Calculated properties

1. RuH2_ads on ruthenium (0001): rev-vdW-DF2 (remark: this method missed its lab check) formation energy relative to Ru(s) and H2(g) 0.49 eV
2. EtCp adsorbed on Al/Ni-terminated NiAl(110): optB88-vdW//rev-vdW-DF2 (remark: the same calculation in rev-vdW-DF2 missed its lab check) formation energy relative to CH4(g) and H2(g) 6.51 eV
3. absorbed moisture (a single H2O, molecular or as two -OH groups) in amorphous indium-gallium-zinc oxide with a metal atom ratio of 4:2:3, at a site beside a void where it rests at charge 0 as two hydroxyls, with O bonded to Zn at 1.93 Å, Ga at 1.96 Å, and O bonded to Ga at 1.92 Å, Zn at 1.97 Å, In at 2.44 Å, Fermi level at the conduction band minimum, against water vapour: DFT-HSE06 (remark: a learned potential made the glass; not checked against measurements, and a related check on crystals missed; without dispersion; one site in one model) defect formation energy E^f[X^q] for q = 0 -0.98 eV
4. Cl on O's site in amorphous In-Zn oxide (In:Zn = 1:3), at an O site originally bonded to Zn at 2.02 Å, In at 2.11 Å, In at 2.11 Å, In at 2.45 Å, Fermi level at the conduction band minimum, against ½Cl2 and ½O2: DFT-HSE06 (remark: a learned potential made the glass; not checked against measurements; one site in one model) defect formation energy E^f[X^q] for q = +1 1.80 eV
5. CH2 surface species on a RuAl(100) slab with aluminum termination: optB88-vdW//rev-vdW-DF2 (remark: the same calculation in rev-vdW-DF2 missed its lab check) formation energy relative to CH4(g) and H2(g) 0.98 eV
6. Si(CH3)(OCH(CH2N(CH3)2)(CH3)) adsorbed on Ni(111): rev-vdW-DF2 (remark: this method missed its lab check) ΔE_form against gas-phase CH4, SiH4, H2O, NH3 and H2 1.81 eV
7. CH3CH2CH2 surface species on a TaSi2(10-12) slab with silicon termination: RPBE//rev-vdW-DF2 (remark: the same calculation in rev-vdW-DF2 missed its lab check) formation energy relative to CH4(g) and H2(g) 2.13 eV
8. NH2 adsorbed on Mo(110) precovered with 1.7 C6H6 per nm², 1.75 nm² cell: RPBE//rev-vdW-DF2 (remark: the same calculation in rev-vdW-DF2 missed its lab check on clean surfaces) formation energy relative to NH3(g) and H2(g) -0.47 eV
9. Si(CH3)(CHCH2) adsorbed on Al-terminated θ-CuAl2(001): optB88-vdW//rev-vdW-DF2 (remark: the same calculation in rev-vdW-DF2 missed its lab check) formation energy w.r.t. CH4(g) + SiH4(g) + H2(g) 1.32 eV
10. an O vacancy near the interface of orthorhombic Hf0.5Zr0.5O2(100) on amorphous SiO2, 0.3 Å into the orthorhombic Hf0.5Zr0.5O2 from interface 1, at a site bonded to 1 Hf + 1 Si + 1 Zr, Fermi level at the VBM of orthorhombic Hf0.5Zr0.5O2, against O2 molecules: DFT-r2SCAN (remark: one site in one model; not checked against measurements) E^f (q = +2) -0.46 eV, E^f (q = +1) 3.31 eV, E^f (q = 0) 5.62 eV, E^f (q = -1) 9.80 eV, E^f (q = -2) 14.07 eV
11. HCO adsorbed on Ir(111) with an F precoverage of 13.6 nm⁻², lateral cell area: 1.03 nm²: r2SCAN+rVV10//rev-vdW-DF2 (remark: the same calculation in rev-vdW-DF2 missed its lab check on clean surfaces) formation energy w.r.t. CH4(g) + H2O(g) + H2(g) 0.72 eV, adsorption energy relative to that on the clean surface (positive = destabilized) -0.46 eV
12. interstitial F in amorphous Ga-Zn-O with an Ga/Zn atomic ratio of 1/1, site occupied as fluoride at defect charge -1, F shared by two Zn cations 1.96 and 2.09 Å away, electron chemical potential at the CBM, ½F2 reference state: DFT-r2SCAN (remark: a learned potential made the glass; not checked against measurements; one site in one model) defect formation energy E^f[X^q] for q = -1 -3.48 eV
13. MoO(OH)Cl2 adsorbed on Si-terminated Mo3Si(110): RPBE//rev-vdW-DF2 (remark: the same calculation in rev-vdW-DF2 missed its lab check) E_form using solid Mo and HCl, H2O and H2 gases as references -1.96 eV
14. F at an interstitial site in low-density amorphous InGaZnO4, ρ = 4.75 g cm⁻³, fluoride site at q = -1, bond lengths F–Zn 2.02 Å and F–In 2.17 Å, EF at the CBM, referenced to ½F2: HISS (remark: a learned potential made the glass; not checked against measurements; one site in one model) defect formation energy E^f[X^q] for q = -1 -4.26 eV
15. N on O's site in amorphous In-Ga-Zn oxide (In:Ga:Zn = 1:1:4), at an O site originally bonded to Zn at 1.94 Å, Zn at 1.99 Å, Zn at 2.01 Å, Zn at 2.02 Å, Fermi level at the conduction band minimum, against ½N2 and ½O2: HSE06 (relaxed in HSE06) (remark: a learned potential made the glass; not checked against measurements, and a related check on crystals missed; one site in one model; may include the glass's own relaxation) defect formation energy E^f[X^q] for q = 0 4.52 eV, defect formation energy E^f[X^q] for q = -1 3.78 eV
16. an O vacancy near the interface of Si2N2O on Si(001), 2.8 Å into the amorphous Si2N2O from interface 2, at a site bonded to 2 Si, Fermi level at the VBM of Si, against O2 molecules: DFT-HSE06 (remark: one site in one model; not checked against measurements) E^f (q = +2) 5.03 eV, E^f (q = +1) 5.73 eV, E^f (q = 0) 5.67 eV
17. W(CO)4 adsorbed on Si-terminated tetragonal WSi2(112): RPBE//rev-vdW-DF2 (remark: the same calculation in rev-vdW-DF2 missed its lab check) E_form using solid W and CH4, H2O and H2 gases as references 7.67 eV
18. interstitial chlorine in amorphous indium gallium zinc oxide (In:Ga:Zn = 1:3:6), mean across sites, EF at CBM, reservoir ½Cl2: HSE06 (relaxed in HSE06) (remark: a learned potential made the glass; not checked against measurements) defect formation energy E^f[X^q] for q = -1 -1.15 eV
19. Ga vacancy near the interface of Al2O3 on GaN(0001), 6.1 Å into the GaN from interface 1, the Ga face, (0001), of GaN against Al2O3, at a site bonded to 4 N, Fermi level at the VBM of GaN, against α-Ga: HISS (remark: one site in one model; the defect moves or rebonds away from this site; a hybrid's energy for a metal is a doubtful reference; not checked against measurements) E^f (q = +4) 4.56 eV, E^f (q = +3) 4.87 eV, E^f (q = +2) 6.37 eV
20. adsorbed Al(CH3CH(CH2)CH3)F on RhAl(110) with mixed Al/Rh termination: optB88-vdW//rev-vdW-DF2 (remark: the same calculation in rev-vdW-DF2 missed its lab check) E_form using solid Al and CH4, HF and H2 gases as references -0.93 eV
21. BHOC(CF3)(CHC(CF3)(O)) adsorbed on Cu(111): rev-vdW-DF2 (remark: this method missed its lab check) ΔE_form against gas-phase BH3, H2O, CH4, HF and H2 8.24 eV
22. Rh(CO)3 on CO/Rh(111) at a precoverage of 4.0 CO/nm², lateral cell area: 1.01 nm²: RPBE//rev-vdW-DF2 (remark: the same calculation in rev-vdW-DF2 missed its lab check on clean surfaces) E_form using solid Rh and CH4, H2O and H2 gases as references 5.04 eV, adsorption energy relative to that on the clean surface (positive = destabilized) 0.34 eV
23. an interstitial N2 molecule in amorphous In-Ga oxide (In:Ga = 3:1), at a site beside a void where it rests at charge 0 as an N2 molecule, with N bonded to In at 2.40 Å, and N bonded to no metal, Fermi level at the conduction band minimum, against N2 gas: HISS (remark: a learned potential made the glass; not checked against measurements; without dispersion; one site in one model; includes a lasting rearrangement of the glass) defect formation energy E^f[X^q] for q = 0 1.80 eV
24. a-Ga2O3 with interstitial O, site hosting a peroxo group at defect charge 0, each O bound to two Ga (1.97, 2.01 Å for one and 1.88, 2.12 Å for the other), Fermi level at the bottom of the conduction band, with respect to 1/2 O2: HISS (remark: a learned potential made the glass; not checked against measurements, and a related check on crystals missed; a single hole may be bound too weakly; one site in one model) defect formation energy E^f[X^q] for q = -1 -0.75 eV